{"compound": "Ni3CoAl6", "space_group": "P3m1", "method": "DFT-PBE", "density of states within about 0.2 eV of the Fermi level [states/eV per atom]": 0.383}
{"compound": "orthorhombic Nb2HfPb3O9", "space_group": "Cmmm", "system": "uniaxial strain ∥ [010]: +3%", "method": "DFT-PBE", "lattice constant a [Å]": 5.701, "lattice constant b [Å]": 17.95, "lattice constant c [Å]": 4.091, "density [g/cm³]": 8.964, "mean distance to the nearest neighbour [Å]": 2.208, "shortest distance from Nb to its first shell of neighbours [Å]": 2.029}
{"compound": "orthorhombic Ni6Pd", "space_group": "Immm", "system": "under biaxial strain of +1.6% in the (010) plane, other dimensions fixed", "method": "DFT-PBEsol", "density of states within about 0.2 eV of the Fermi level [states/eV per atom]": 1.696, "spin polarisation near the Fermi level [%]": -80.48, "largest spin moment on one atom [μB]": 0.681, "energy relative to the unstrained cell [meV/atom]": 7.652, "mean in-plane stress, positive in tension [GPa]": 6.904}
{"compound": "orthorhombic ordered Ba0.5Ca0.5H2", "space_group": "Pmn2_1", "method": "SevenNet-l3i5 (machine-learned potential)", "volume [Å³/atom]": 15.1}
{"compound": "hcp lithium", "system": "+2% strain along [11-20], no Poisson relaxation", "method": "optB88-vdW", "remark": "without LO-TO splitting", "highest zone-center phonon [cm-1]": 313}
{"compound": "monoclinic Ga2Cu2S3Se", "space_group": "C2", "method": "vdW-DF-C09", "volume [Å³/atom]": 19.5}
{"compound": "trigonal ordered In0.75Ga0.25Se", "space_group": "P3m1", "method": "PBE0@PBE", "computed smallest direct gap [eV]": 1.667}
{"compound": "WSSe", "system": "sheet", "method": "revPBE", "remark": "doubtful", "ionization potential [eV]": 5.71}
{"compound": "fluorite titanium dioxide", "method": "SevenNet-l3i5 (machine-learned potential)", "energy relative to the anatase structure [meV/atom]": 291.9}
{"compound": "FeCl2", "space_group": "R-3m", "method": "rev-vdW-DF2", "formation energy [eV/atom]": -0.84, "measured": "formation enthalpy -340.67 kJ/mol, or -1.1769 eV/atom (298.15 K)"}
{"compound": "ZnCdIn4Se8", "space_group": "C2", "system": "-1% uniaxial strain along [001]", "method": "DFT (LDA)", "hole mass (harmonic mean over directions) [m_e]": 0.227}
{"compound": "rhombohedral zinc metastannate", "space_group": "R3m", "system": "biaxial ε_∥ = -1.2%, (0001) plane", "method": "PET-MAD-S 1.6+D3(BJ) (machine-learned potential)", "volume [Å³/atom]": 11.6}